Q: What does binary-encounter-Bethe (BEB) theory on G0W0 levels//ωB97X-D3(BJ) give for gaseous CuHCl (name: chlorohydridocopper) (remark: not checked against measurements)?
A: The total electron ionization cross section at 100 eV is 7.14 Å², the total electron ionization cross section at 200 eV is 6.05 Å², the total electron ionization cross section at 500 eV is 3.91 Å² and the total electron ionization cross section at 1000 eV is 2.50 Å².

Q: What does binary-encounter-Bethe (BEB) theory on G0W0 levels//ωB97X-D3(BJ) give for gaseous SnH(OH)3 (name: hydridotrihydroxotin) (remark: not checked against measurements)?
A: The total electron ionization cross section at 100 eV is 9.79 Å², the total electron ionization cross section at 200 eV is 8.13 Å², the total electron ionization cross section at 500 eV is 4.95 Å² and the total electron ionization cross section at 1000 eV is 3.04 Å².

Q: What does binary-encounter-Bethe (BEB) theory on G0W0 levels//ωB97X-D3(BJ) give for gaseous Sb(CF3)Cl2 (name: dichloro(trifluoromethyl)antimony) (remark: not checked against measurements)?
A: The total electron ionization cross section at 100 eV is 15.1 Å², the total electron ionization cross section at 200 eV is 12.4 Å², the total electron ionization cross section at 500 eV is 7.51 Å² and the total electron ionization cross section at 1000 eV is 4.62 Å².

Q: What does binary-encounter-Bethe (BEB) theory on G0W0 levels//ωB97X-D3(BJ) give for gaseous CrBr3 (name: chromium tribromide) (remark: not checked against measurements)?
A: The total electron ionization cross section at 100 eV is 15.0 Å², the total electron ionization cross section at 200 eV is 11.7 Å², the total electron ionization cross section at 500 eV is 6.78 Å² and the total electron ionization cross section at 1000 eV is 4.10 Å².

Task: estimate the binary-encounter-Bethe (BEB) theory on G0W0 levels//ωB97X-D3(BJ) result for gaseous SnH3(NCO) (name: trihydrido(isocyanato)tin) (remark: not checked against measurements).
Answer: total electron ionization cross section at 100 eV 9.30 Å², total electron ionization cross section at 200 eV 7.42 Å², total electron ionization cross section at 500 eV 4.38 Å² and total electron ionization cross section at 1000 eV 2.66 Å²

Q: What does binary-encounter-Bethe (BEB) theory on G0W0 levels//ωB97X-D3(BJ) give for gaseous CFBr (name: bromofluoromethylene) (remark: not checked against measurements)?
A: The total electron ionization cross section at 100 eV is 6.71 Å², the total electron ionization cross section at 200 eV is 5.42 Å², the total electron ionization cross section at 500 eV is 3.24 Å² and the total electron ionization cross section at 1000 eV is 1.98 Å².

Q: What does binary-encounter-Bethe (BEB) theory on G0W0 levels//ωB97X-D3(BJ) give for gaseous Ga(SH)3 (name: tris(sulfanyl)gallium) (remark: not checked against measurements)?
A: The total electron ionization cross section at 100 eV is 14.4 Å², the total electron ionization cross section at 200 eV is 11.1 Å², the total electron ionization cross section at 500 eV is 6.47 Å² and the total electron ionization cross section at 1000 eV is 3.96 Å².

Q: What does binary-encounter-Bethe (BEB) theory on G0W0 levels//ωB97X-D3(BJ) give for gaseous Ni(OAc)2 (name: bis(acetato)nickel) (remark: not checked against measurements; a ground state's spin is unsure)?
A: The total electron ionization cross section at 100 eV is 18.2 Å², the total electron ionization cross section at 200 eV is 16.0 Å², the total electron ionization cross section at 500 eV is 10.3 Å² and the total electron ionization cross section at 1000 eV is 6.54 Å².

Task: estimate the binary-encounter-Bethe (BEB) theory on G0W0 levels//ωB97X-D3(BJ) result for gaseous HfF4(NHMe2) (name: (dimethylamine)tetrafluorohafnium) (remark: not checked against measurements).
Answer: total electron ionization cross section at 100 eV 16.2 Å², total electron ionization cross section at 200 eV 14.2 Å², total electron ionization cross section at 500 eV 8.99 Å² and total electron ionization cross section at 1000 eV 5.62 Å²

Task: estimate the binary-encounter-Bethe (BEB) theory on G0W0 levels//ωB97X-D3(BJ) result for gaseous ZnCl(OEt) (name: chloro(ethoxo)zinc) (remark: not checked against measurements).
Answer: total electron ionization cross section at 100 eV 13.3 Å², total electron ionization cross section at 200 eV 11.2 Å², total electron ionization cross section at 500 eV 7.01 Å² and total electron ionization cross section at 1000 eV 4.41 Å²

Task: estimate the binary-encounter-Bethe (BEB) theory on G0W0 levels//ωB97X-D3(BJ) result for gaseous SnMe2(OH)2 (name: dihydroxodimethyltin) (remark: not checked against measurements).
Answer: total electron ionization cross section at 100 eV 13.8 Å², total electron ionization cross section at 200 eV 11.1 Å², total electron ionization cross section at 500 eV 6.57 Å² and total electron ionization cross section at 1000 eV 3.99 Å²

Task: estimate the binary-encounter-Bethe (BEB) theory on G0W0 levels//ωB97X-D3(BJ) result for gaseous SiH3(OiPr) (name: isopropoxysilane) (remark: not checked against measurements).
Answer: total electron ionization cross section at 100 eV 14.1 Å², total electron ionization cross section at 200 eV 11.1 Å², total electron ionization cross section at 500 eV 6.50 Å² and total electron ionization cross section at 1000 eV 3.93 Å²

Q: What does binary-encounter-Bethe (BEB) theory on G0W0 levels//ωB97X-D3(BJ) give for gaseous GaCl3(NMe3) (name: trichloro(trimethylamine)gallium) (remark: not checked against measurements)?
A: The total electron ionization cross section at 100 eV is 22.8 Å², the total electron ionization cross section at 200 eV is 18.2 Å², the total electron ionization cross section at 500 eV is 10.9 Å² and the total electron ionization cross section at 1000 eV is 6.69 Å².

Q: What does binary-encounter-Bethe (BEB) theory on G0W0 levels//ωB97X-D3(BJ) give for gaseous butyrolactone (name: γ-butyrolactone) (remark: not checked against measurements)?
A: The total electron ionization cross section at 100 eV is 12.2 Å², the total electron ionization cross section at 200 eV is 10.1 Å², the total electron ionization cross section at 500 eV is 6.16 Å² and the total electron ionization cross section at 1000 eV is 3.79 Å².

Task: estimate the binary-encounter-Bethe (BEB) theory on G0W0 levels//ωB97X-D3(BJ) result for gaseous WOCl4(thf) (name: tetrachlorooxo(tetrahydrofuran)tungsten) (remark: not checked against measurements).
Answer: total electron ionization cross section at 100 eV 31.3 Å², total electron ionization cross section at 200 eV 24.8 Å², total electron ionization cross section at 500 eV 14.6 Å² and total electron ionization cross section at 1000 eV 8.81 Å²

Q: What does binary-encounter-Bethe (BEB) theory on G0W0 levels//ωB97X-D3(BJ) give for gaseous CHFClBr (name: bromochlorofluoromethane) (remark: not checked against measurements)?
A: The total electron ionization cross section at 100 eV is 10.1 Å², the total electron ionization cross section at 200 eV is 8.12 Å², the total electron ionization cross section at 500 eV is 4.81 Å² and the total electron ionization cross section at 1000 eV is 2.92 Å².

Task: estimate the binary-encounter-Bethe (BEB) theory on G0W0 levels//ωB97X-D3(BJ) result for gaseous CoOBr (name: bromooxocobalt) (remark: not checked against measurements).
Answer: total electron ionization cross section at 100 eV 8.74 Å², total electron ionization cross section at 200 eV 7.40 Å², total electron ionization cross section at 500 eV 4.69 Å² and total electron ionization cross section at 1000 eV 2.96 Å²

Q: What does binary-encounter-Bethe (BEB) theory on G0W0 levels//ωB97X-D3(BJ) give for gaseous GaMe2(CF3) (name: dimethyl(trifluoromethyl)gallium) (remark: not checked against measurements)?
A: The total electron ionization cross section at 100 eV is 14.2 Å², the total electron ionization cross section at 200 eV is 12.2 Å², the total electron ionization cross section at 500 eV is 7.85 Å² and the total electron ionization cross section at 1000 eV is 4.98 Å².

Task: estimate the binary-encounter-Bethe (BEB) theory on G0W0 levels//ωB97X-D3(BJ) result for gaseous Ge(allyl)Cl3 (name: (allyl)trichlorogermane) (remark: not checked against measurements).
Answer: total electron ionization cross section at 100 eV 20.0 Å², total electron ionization cross section at 200 eV 15.4 Å², total electron ionization cross section at 500 eV 8.81 Å² and total electron ionization cross section at 1000 eV 5.28 Å²

Task: estimate the binary-encounter-Bethe (BEB) theory on G0W0 levels//ωB97X-D3(BJ) result for gaseous NEt (name: ethylnitrene) (remark: not checked against measurements).
Answer: total electron ionization cross section at 100 eV 7.36 Å², total electron ionization cross section at 200 eV 5.92 Å², total electron ionization cross section at 500 eV 3.50 Å² and total electron ionization cross section at 1000 eV 2.13 Å²

Q: What does binary-encounter-Bethe (BEB) theory on G0W0 levels//ωB97X-D3(BJ) give for gaseous BHMeCl (name: chloro(methyl)borane) (remark: not checked against measurements)?
A: The total electron ionization cross section at 100 eV is 8.44 Å², the total electron ionization cross section at 200 eV is 6.53 Å², the total electron ionization cross section at 500 eV is 3.75 Å² and the total electron ionization cross section at 1000 eV is 2.25 Å².

Task: estimate the binary-encounter-Bethe (BEB) theory on G0W0 levels//ωB97X-D3(BJ) result for gaseous ZrCl2(NH2)2 (name: diamidodichlorozirconium) (remark: not checked against measurements).
Answer: total electron ionization cross section at 100 eV 16.6 Å², total electron ionization cross section at 200 eV 13.0 Å², total electron ionization cross section at 500 eV 7.56 Å² and total electron ionization cross section at 1000 eV 4.56 Å²

Task: estimate the binary-encounter-Bethe (BEB) theory on G0W0 levels//ωB97X-D3(BJ) result for gaseous GeH3Et (name: ethylgermane) (remark: not checked against measurements).
Answer: total electron ionization cross section at 100 eV 10.3 Å², total electron ionization cross section at 200 eV 7.81 Å², total electron ionization cross section at 500 eV 4.43 Å² and total electron ionization cross section at 1000 eV 2.64 Å²

Q: What does binary-encounter-Bethe (BEB) theory on G0W0 levels//ωB97X-D3(BJ) give for gaseous Sb(CF3)3 (name: tris(trifluoromethyl)antimony) (remark: not checked against measurements)?
A: The total electron ionization cross section at 100 eV is 18.3 Å², the total electron ionization cross section at 200 eV is 16.6 Å², the total electron ionization cross section at 500 eV is 10.9 Å² and the total electron ionization cross section at 1000 eV is 6.95 Å².